Computed values

PBEsol run on Sc2ZnB6 (P6/mmm) finished: bulk modulus B0 = 192 GPa
r2SCAN+U run on CaUF6 (No. 157) finished: theoretical band gap Eg = 2.01 eV